Computed values

Formula, Space group, Method, Theoretical bandgap [eV]
RbSrAs, P4/nmm, HLE17, 1.5